Simulation summary

Compound & Space group & System & Theory & Remark & Ionization potential [eV] \\
\hline
(11$\bar{2}$0) ordered Mg$_{0.5}$Cd$_{0.5}$Se$_{0.75}$Te$_{0.25}$ surface & #156 & 6.6 Å thin film & PBE & - & 5.82 \\
ordered BiSbSe$_{1.5}$Te$_{1.5}$ & #8 & atomically thin sheet, 1-layer & PBE+D3(BJ) & doubtful & 5.57 \\
ZrO$_2$ & - & (101)-oriented slab, thickness ~15 Å, S replacing the outermost O atoms & HSE06@PBE & - & 7.71 \\
(010) ordered Ga$_{0.5}$Al$_{0.5}$As surface & #8 & 10.0 Å thin film & r2SCAN & - & 5.54 \\
Ga3Te2Se & Cm & sheet, 2 layers & HSE06@PBE & doubtful & 5.43 \\
ordered In$_{0.5}$Ga$_{0.5}$S$_{0.5}$Se$_{0.5}$ & #160 & atomically thin sheet, 3-layer & HSE06 & doubtful & 5.62 \\
(100) AuInAsCl surface & #31 & 8.1 Å thin film & LDA & - & 5.77 \\
BiSbTe$_3$ & #160 & atomically thin sheet, 3-layer & PBE+D3(BJ) & doubtful & 4.77 \\